r²SCAN gives an NbOI2-type monolayer of NbOCl2 (at +1% biaxial strain, in a form with the cell's two metals shifted opposite ways, on the polar form's lattice) (remark: not checked against measurements) a total energy with respect to the polar structure of 12.85 meV per 8-atom cell. GGA-PBEsol predicts that single-layer NbOI2 with the NbOI2 structure (at +2% strain along the metal-oxygen chain axis with the other axis held, in a form with no polar shift, on the polar form's lattice) (remark: not checked against measurements) has a total energy with respect to the polar structure of 62.00 meV per 8-atom cell. r2SCAN+rVV10 predicts that a monolayer of NbOBr2 isostructural with NbOI2 (at -4% biaxial strain, in a form with no polar shift, on the polar form's lattice) (remark: not checked against measurements; it has no polar well) has a total energy with respect to the polar structure of 0.0 meV per 8-atom cell.